Calculated properties

A surface W atom (bonded to H and 10 W; level with the adsorbate-free surface's top heavy atom; one of 2 alike) beside the adsorbed product of the step aniline → NHPh* + H* (aniline dissociates at a bond to H) on bare W(110) (coverage 0.88 per nm²) was studied in PBEsol ΔSCF on r²SCAN+rVV10 geometries (remark: its lab check passed, but had no case like this; the product may have lower forms), where its W 4f7/2 core-level binding energy relative to EF (calibrated against one experimental peak) equals 31.20 eV and its XPS chemical shift of W 4f7/2 from the substrate component equals -0.19 eV.